DFT results

1. PbBiO2Cl in Cmcm: the Wannier-Mott model (on r2SCAN's masses and permittivity) (remark: by the Wannier-Mott model) calculated excitonic binding energy entering the optical bandgap 0.15 eV
2. AlCdSbS in No. 31: the Wannier-Mott model (on r2SCAN's masses and permittivity) (remark: by the Wannier-Mott model) calculated excitonic binding energy entering the optical bandgap 0.02 eV